{"compound": "GdPt3Si", "space_group": "P4mm", "method": "PBE", "largest site-resolved magnetic moment [μB]": 6.93, "spontaneous magnetization [T]": 0.00, "modulus of the electron spin polarization P(E_F) [%]": 0.0, "energy gain of the FM state over the most stable alternative spin configuration [meV per magnetic atom]": -3}
{"compound": "Lu2MgTiO6", "space_group": "Ibca", "method": "r²SCANh", "net spin moment [μB per atom]": 0.0}
{"compound": "Na2SrTa2O7", "space_group": "I4/mmm", "method": "r²SCAN+rVV10", "calculated density [g cm⁻³]": 6.46, "energy above the convex hull of competing phases [meV/atom]": 26, "E_coh per atom [eV/atom]": 6.39}
{"compound": "Li3Al2CrO6", "space_group": "C2/m", "method": "r2SCAN", "calculated density [g cm⁻³]": 3.73, "energy above the convex hull of competing phases [meV/atom]": 6, "E_coh per atom [eV/atom]": 5.48}
{"compound": "NaMn3N4", "space_group": "Pm-3m", "method": "r2SCAN", "theoretical band gap [eV]": 0.0}
{"compound": "EuTa2O6", "space_group": "Pnma", "method": "r2SCAN", "formation energy from the elements [eV/atom]": -3.3}
{"compound": "CaLu2Hf4N4S6", "space_group": "Pm", "system": "spin polarization neglected", "method": "HSE06", "formation energy from the elements [eV/atom]": -1.9}
{"compound": "TiFe", "space_group": "Pm-3m", "method": "PBE", "modulus of elasticity in shear [GPa]": 99, "Young's modulus [GPa]": 253}
{"compound": "MnH2F4", "space_group": "Fdd2", "method": "r²SCAN+U+rVV10", "theoretical band gap [eV]": 4.6}
{"compound": "Li3Ti2V2O8", "space_group": "C2/m", "method": "r2SCAN", "formation energy from the elements [eV/atom]": -2.8}
{"compound": "TiNbS4", "space_group": "C2/m", "method": "r²SCAN+rVV10", "formation energy from the elements [eV/atom]": -1.3}
{"compound": "VCo2Zn", "space_group": "Fm-3m", "method": "r2SCAN", "modulus of elasticity in shear [GPa]": 107, "Young's modulus [GPa]": 270}
{"compound": "La2VTcO6", "space_group": "R-3", "method": "r²SCAN+U", "calculated density [g cm⁻³]": 6.94, "energy above the convex hull of competing phases [meV/atom]": 36}
{"compound": "Ag2RaGeS4", "space_group": "I-42m", "method": "r2SCAN", "formation energy from the elements [eV/atom]": -0.9}
{"compound": "CoF3 (cobalt trifluoride)", "space_group": "P21/c", "method": "r²SCAN+U", "formation energy from the elements [eV/atom]": -2.1, "lab value": "CoF3 (R-3c): formation enthalpy = -790 kJ/mol (298 K)"}
{"compound": "NiGeSe", "space_group": "Pca21", "method": "r2SCAN", "mean atomic volume [Å³/atom]": 16}
{"compound": "CeBiThF4", "space_group": "P63mc", "method": "r²SCAN+U", "modulus of elasticity in shear [GPa]": 43, "Young's modulus [GPa]": 113}
{"compound": "GaSi4P", "space_group": "P3m1", "method": "r²SCAN+rVV10", "net spin moment [μB per atom]": 0.0}
{"compound": "Na4AgHgF8", "space_group": "Cmmm", "method": "r2SCAN", "theoretical band gap [eV]": 0.5}
{"compound": "CoMnS2", "space_group": "R3m", "system": "transition: Néel", "method": "r²SCAN linear response", "linear-response Curie–Weiss temperature Θ_CW [K]": -1052}
{"compound": "SrYb2F6", "space_group": "P-6", "method": "r²SCAN+rVV10", "calculated density [g cm⁻³]": 7.73, "energy above the convex hull of competing phases [meV/atom]": 15, "E_coh per atom [eV/atom]": 5.43}
{"compound": "KPt2InS6", "space_group": "C2/m", "method": "r2SCAN", "mean atomic volume [Å³/atom]": 26}
{"compound": "La4Ni2O9", "space_group": "C222", "method": "r2SCAN", "formation energy from the elements [eV/atom]": -2.8}
{"compound": "LiSc4Sn3", "space_group": "P-31m", "method": "PBE", "formation energy from the elements [eV/atom]": -0.6}
{"compound": "Rb2Ba3O3F2", "space_group": "I4/mmm", "method": "r2SCAN", "bulk modulus [GPa]": 51}
{"compound": "Na4CuCoS4", "space_group": "I222", "method": "r2SCAN", "formation energy from the elements [eV/atom]": -0.9}
{"compound": "TlSbO2", "space_group": "P4mm", "method": "rev-vdW-DF2", "net spin moment [μB per atom]": 0.0}
{"compound": "NaLaS2 (sodium lanthanum sulfide)", "space_group": "R-3m", "method": "DD-r²SCANH with spin-orbit coupling", "DD-r2SCANH minimum direct gap minus fundamental gap [eV]": 0.45}
{"compound": "Gd2PI2", "space_group": "P-3m1", "method": "r²SCAN+rVV10", "calculated density [g cm⁻³]": 6.37, "energy above the convex hull of competing phases [meV/atom]": -90, "E_coh per atom [eV/atom]": 4.74, "total DOS at the Fermi energy [per eV per atom]": 0.34}
{"compound": "Mn2Co4InSb", "space_group": "P4/mmm", "method": "r2SCAN", "largest site-resolved magnetic moment [μB]": 3.47, "spontaneous magnetization [T]": 1.16, "modulus of the electron spin polarization P(E_F) [%]": 20, "energy gain of the FM state over the most stable alternative spin configuration [meV per magnetic atom]": 77.6}
{"compound": "LiPF6 (lithium hexafluorophosphate)", "space_group": "Cmc21", "method": "HSE06", "theoretical band gap [eV]": 10.3}
{"compound": "Mn2SiO4 (manganese orthosilicate)", "space_group": "Pmn21", "method": "r2SCAN", "net spin moment [μB per atom]": 0.0}